First-principles data

compound; space group; method; remark; maximum zone-center phonon frequency (no LO-TO splitting) [1/cm]
Al3 Ni1 Ta2; #194; EAM (force field); "doubtful: it relaxed to a cell whose proportions differ from the given one's by over 8%; without LO-TO splitting"; 448
Al1 Cs1 Se2; #40; GGA-PBEsol; without LO-TO splitting; 438
Ga1 Ni1 Ta1; #107; PET-OMat-S (machine-learned potential); without LO-TO splitting; 225
Li1 O3 Ru1; #11; GGA-PBEsol; without LO-TO splitting; 798
Fr2 Se1; #225; GGA-PBEsol; without LO-TO splitting; 87
Ag1 Ge2 Hf1; #129; PET-MAD-S 1.6 (machine-learned potential); without LO-TO splitting; 202
Co8 Ir1; #139; GGA-PBEsol; without LO-TO splitting; 284
FeRhNi2; I4/mmm; GGA-PBEsol; without LO-TO splitting; 264
Ga2Al2AsSb3; Cm; PET-MAD-S 1.6 (machine-learned potential); without LO-TO splitting; 344
SrAg2GaGe; I4mm; GGA-PBEsol; without LO-TO splitting; 212
As2 Ni7 Ta1; #139; MACE-MPA-0 (machine-learned potential); without LO-TO splitting; 251
Br4 F2 Rb2 V1; #139; MACE-MPA-0 (machine-learned potential); without LO-TO splitting; 653
Rb2PdBr4Cl2; I4/mmm; GGA-PBEsol; without LO-TO splitting; 335
Bi1 Mg2 Pd1; #123; PET-OMat-S (machine-learned potential); "doubtful: it relaxed to a cell whose proportions differ from the given one's by over 8%; without LO-TO splitting"; 252
Al1 Mg1 Pt2; #139; PET-OMat-S (machine-learned potential); without LO-TO splitting; 333
MgPd3Au3; P63/m; PET-OMat-S (machine-learned potential); without LO-TO splitting; 236